Computed values

Compound, System, Method, Remark, Result
α-cristobalite SiO2(101) with 4.9 single silanols per nm², "reaction O-SiH3* + Me2NNH2 → O-SiH2(NHNMe2)* + H2 (co-reactant's ligand exchange; following O-H* + SiH3(NiPr2) → O-SiH3* + HNiPr2; the grafted Si is bonded to one O of the surface), 1.63 nm² cell", transition-state theory on RPBE//r2SCAN+rVV10, r2SCAN+rVV10 missed its lab check on barriers, "log10 of the rate of crossing the barrier in s⁻¹ (from the gas at 1 Torr, per free site, 100 °C) -17.0; log10 of the rate of crossing the barrier in s⁻¹ (from the gas at 1 Torr, per free site, 200 °C) -13.6; log10 of the rate of crossing the barrier in s⁻¹ (from the gas at 1 Torr, per free site, 300 °C) -11.4; log10 of the rate of crossing the barrier in s⁻¹ (from the gas at 1 Torr, per free site, 400 °C) -9.8; log10 of the rate constant of crossing the barrier in s⁻¹ (from the adsorbed state, 100 °C) -6.0"
amorphous Si3N4 with 4.3 NH2 and 4.3 NH per nm², "etch step (*N)3Si(OH) + H2O(g) → (*N)2Si(OH)2 + *NH (H2O breaking the Si-N back bond), at the Si that starts bonded to O at 1.65, N at 1.73, N at 1.78 and N at 1.79 Å, whose 1.79 Å bond breaks, 1.16 nm² cell", transition-state theory on rev-vdW-DF2//r2SCAN+rVV10, "r2SCAN+rVV10 missed its lab check on barriers; its edge-sharing tetrahedra may be unusually reactive; one patch of a glass that a learned potential made; one site of one small amorphous model; the surface is metastable, as it has a lower form", "log10 of the rate of crossing the barrier in s⁻¹ (from the gas at 1 Torr, per free site, 250 °C) -0.5; log10 of the rate of crossing the barrier in s⁻¹ (from the gas at 1 Torr, per free site, 600 °C) 0.1; log10 of the rate constant of crossing the barrier in s⁻¹ (from the adsorbed state, 25 °C) -2.4; log10 of the rate constant of crossing the barrier in s⁻¹ (from the adsorbed state, 250 °C) 3.9; log10 of the rate constant of crossing the barrier in s⁻¹ (from the adsorbed state, 600 °C) 7.3"
"Si0.5Ge0.5(100)-(2×1), with one H on each dimer atom", "etch step H2O2(g) → H2O (near the surface, with no covalent bond to it) + O (on the site's neighbour Si and a further Ge), with the surface's Si-Ge parted (the first reaction of H2O2 near the Si-Si back bond of (*Ge)(*GeH)(*Si)SiH), near the site: one Si that starts bonded to Si at 2.36, Si at 2.36, Si at 2.39 and Ge at 2.41 Å, 1.22 nm² cell", transition-state theory on RPBE//r2SCAN+rVV10, r2SCAN+rVV10 missed its lab check on barriers; another bond may react more easily; one random arrangement of the alloy, "log10 of the rate of crossing the barrier in s⁻¹ (from the gas at 1 Torr, per free site, 25 °C) -13.4; log10 of the rate of crossing the barrier in s⁻¹ (from the gas at 1 Torr, per free site, 250 °C) -6.4; log10 of the rate of crossing the barrier in s⁻¹ (from the gas at 1 Torr, per free site, 600 °C) -2.5"
"2×1-reconstructed Ge(001), otherwise H-terminated", "reaction PCl3(g) → PCl2* + Cl* (dissociative adsorption) at the two atoms of one dimer (bare Ge and bare Ge), 2.56 nm² cell", transition-state theory on HSE06-D3(BJ)//r2SCAN+rVV10 with a ωB97M-V cluster correction, r2SCAN+rVV10 missed its lab check on barriers; a higher saddle may lie on the way, "log10 of the rate of crossing the barrier in s⁻¹ (from the gas at 1 Torr, per free site, 300 °C) 0.8; log10 of the rate of crossing the barrier in s⁻¹ (from the gas at 1 Torr, per free site, 400 °C) 0.8; log10 of the rate of crossing the barrier in s⁻¹ (from the gas at 1 Torr, per free site, 500 °C) 0.9; log10 of the rate constant of crossing the barrier in s⁻¹ (from the adsorbed state, 300 °C) 5.4; log10 of the rate constant of crossing the barrier in s⁻¹ (from the adsorbed state, 400 °C) 6.5; log10 of the rate constant of crossing the barrier in s⁻¹ (from the adsorbed state, 500 °C) 7.3"
diamond (111) (H-terminated apart from the reacting site), "reaction H(g) + NH2* → NH* + H2(g) (abstraction by a radical) at a surface C atom, a neighbouring C bears H, 0.88 nm² cell", transition-state theory on r2SCAN+rVV10, this method missed its lab check on barriers, "log10 of the rate of crossing the barrier in s⁻¹ (from the gas at 1 Torr, per free site, 700 °C) 4.5; log10 of the rate of crossing the barrier in s⁻¹ (from the gas at 1 Torr, per free site, 900 °C) 4.6; log10 of the rate of crossing the barrier in s⁻¹ (from the gas at 1 Torr, per free site, 1100 °C) 4.7"
Si(110) surface with all other surface sites capped by H, "reaction SiH2Cl2(g) → SiH2Cl* + Cl* (dissociative adsorption) at two top atoms that face each other across a trough (bare Si and bare Si), 1.25 nm² cell", transition-state theory on RPBE//r2SCAN+rVV10, r2SCAN+rVV10 missed its lab check on barriers; a lower path may exist, "log10 of the rate of crossing the barrier in s⁻¹ (from the gas at 1 Torr, per free site, 400 °C) -3.5; log10 of the rate of crossing the barrier in s⁻¹ (from the gas at 1 Torr, per free site, 600 °C) -2.3; log10 of the rate of crossing the barrier in s⁻¹ (from the gas at 1 Torr, per free site, 800 °C) -1.5; log10 of the rate of crossing the barrier in s⁻¹ (from the gas at 1 Torr, per free site, 1000 °C) -0.9"